Calculated properties

At the BLYP level, Hf5ZrO2 [C2] shows a D(E) averaged from about 0.4 eV below to about 0.4 eV above EF of 0.604 states/eV per atom.
At the rev-vdW-DF2 level, a MoW8Nb2(100) slab [C2/m] (15.6 Å thick film) shows a D(E) averaged from about 0.2 eV below to about 0.2 eV above EF of 0.651 states/eV per atom.
According to DFT (r2SCAN), a neutral Li interstitial in InGa3Al2As6 [P1] (36-atom cell, from the pure elements) has a defect formation energy of 0.5 eV.
According to hybrid DFT (HSE06), Ir2AuZn3 [P2/m] has an atomic volume of 14 Å^3/atom.
At the WC level, the (010) surface of PbSnS2 [C2/m] (12.3 Å film) (remark: doubtful: the cells may differ in a second way, such as a distortion that only some of them made, so their differences needn't come from the stated change) shows an E_vac − E_CBM of 3.4 eV.
According to PBEsol+DMFT, the Co(Fe) defect in Fe2YGe2 [I4/mmm] (substitution level 1/10) has a highest long-lived on-site d-electron moment in the paramagnetic (PM) phase of 0.791 μ_B and a largest instantaneous d-shell magnetic moment of 1.884 μ_B.
According to GAM, Te substituting for As (site 3 of 5) in In3Al3PAs5 [Pm] (1 in 10) (remark: doubtful: it includes the strain energy of another functional's geometry) has a substitution energy of 0.8 eV.
According to r2SCAN+rVV10, Ni2Ge3O8 [C2/m] (remark: doubtful: it includes the strain energy of another functional's geometry) has a heat of formation of -1.6 eV atom⁻¹.
According to DFT (r2SCAN), FeCo3Pd2 [P-3m1] has a bulk modulus B of 187 GPa.
At the DFT (r2SCAN) level, the Sn(Ga) defect in AlGaZr4 [P4/mcc] (substitution level 1/4) shows a substitution energy of 0.0 eV.
According to hybrid DFT (HSE06), ZnZr8O9 [R3] (dopants far apart) (remark: doubtful: it includes the strain energy of another functional's geometry) has a defect pairing energy (negative when pairing is favourable) of 0.310 eV.
At the DFT (r2SCAN) level, AuRb2Cl [R-3m] shows an a-axis length of 4.757 Å and a unit-cell parameter c of 23.90 Å.
At the HSEsol level, a ZnCdMg2O4(11-20) slab [P3m1] (6.7 Å thick film) shows an E_vac − E_CBM of 3.5 eV.
According to SOGGA, the Bi(Pd) defect (4-fold site) in CuPd2Co3Se8 [R3m] (substitution level 1/4) has a D(E) averaged from about 0.4 eV below to about 0.4 eV above EF of 0.551 states/eV per atom.
According to DFT (r2SCAN), Bi3TeSe3 [P21/m] has a D(E) averaged from about 0.4 eV below to about 0.4 eV above EF of 0.324 states/eV per atom.
At the hybrid DFT (HSE06) level, the Li(W) defect (12-fold site) in β-W (substitution level 1/32) (remark: doubtful) shows a substitution energy of 2.3 eV.
According to PBEsol+DMFT, the Lu(Sn) defect in L12 SnPd3 [Pm-3m] (25% Lu doping) has a highest long-lived on-site d-electron moment in the paramagnetic (PM) phase of 0.000 μ_B and a largest instantaneous d-shell magnetic moment of 0.672 μ_B.
At the hybrid DFT (HSE06) level, GaAl7As8 [Pmm2] shows an atomic volume of 23 Å^3/atom.
At the hybrid DFT (HSE06) level, the (100) surface of Cu2AlTeSe2 [Cmc21] (11.8 Å film) shows a workfunction of 5.9 eV.
At the hybrid DFT (HSE06) level, a fcc Pt(001) slab (9.8 Å thick film) shows a D(E) averaged from about 0.2 eV below to about 0.2 eV above EF of 1.093 states/eV per atom.
At the DFT-LDA level, Hg substituting for In in InNbO4 [P2/c] (1 in 4) (remark: doubtful: the moment doesn't fit the electron count, so bands are partly filled on this k-mesh) shows a total magnetic moment per cell of 0.721 μ_B and a largest local spin magnetic moment μ_spin of 0.126 μ_B.
According to PET-OMAD-S (machine-learned potential), the V(Ge)^0 defect (5-fold site) in Cu4AgLa2Ge3 [P-4m2] (30 atoms per supercell, pure elements as reference) has a defect formation energy of 1.8 eV.
At the EAM (force field) level, AgAu2Pd6 [C2/m] shows a lowest optical phonon frequency at Γ (imaginary shown as negative) of 60.83 1/cm.
At the hybrid DFT (HSE06) level, the (11-20) surface of Cd3STe2 [P3m1] (8.9 Å film) shows an E_vac − E_CBM of 3.8 eV.